1. orthorhombic AuNiGe2 (space group Pmn21, no. 31): PBEsol formation energy from the elements -0.1 eV per atom
2. MoSSe (space group P3m1), +1.5% biaxial strain in the (0001) plane: PBE+D3(BJ) perpendicular strain ε_⊥ along the (0001) normal -0.547 %